- baddeleyite-type HfO2, magnesium–vacancy defect pair (Mg_Hf–V_O): PBE0 (remark: the host may rearrange around Mg_Hf–v_O(+2)) pairing energy (Mg_Hf (q = 0) + V_O (q = +2) -> (Mg_Hf–V_O) (q = +2), isolated defects minus complex) 1.08 eV